Calculated properties

1. Pb2ScNbO6 (space group #25): DFT-PBEsol (remark: doubtful) direction-averaged hole mass mh (harmonic mean) 0.544 mₑ
2. ordered Sc0.5In0.5N (space group #123), +2.25% shear strain between [100] and [001]: DFT-HSE06 calculated band gap 1.66 eV
3. V2S5 (space group Cmmm), started as P2/m: DFT (LDA) DOS near EF (about ±0.2 eV) 0.584 states/eV per atom, spin polarisation in the vicinity of the Fermi level 13.47 %, maximum local spin moment 0.545 μ_B, ΔE relative to Cmmm -0.02 meV atom⁻¹
4. MgCd2ZnO4 (space group #6), +3.6% biaxial strain in the (001) plane, other dimensions held: DFT-PBEsol avg. NN distance rNN 2.060 Å, shortest O–neighbor distance in the first coordination shell 1.992 Å, first-shell O bond distance (max.) 2.255 Å
5. MgBe2As2 (space group #164), on the lattice of MgBe2P2: DFT (LDA) avg. NN distance rNN 2.284 Å, mean distance between the arsenic site and the 4 closest atoms 2.209 Å
6. La2Si3O9 (space group #176): HSE06@PBE calculated band gap 6.82 eV
7. 6H-ZnS (space group P63mc), started as P63mc (form 2): HSE06@PBE calculated direct band gap 3.172 eV; vs experiment: band gap = 3.84 eV (6H)
8. ordered Zr0.5Ti0.5N (space group #187), +0.75% biaxial strain in the (0001) plane: SCAN V/N 10.9 Å^3/atom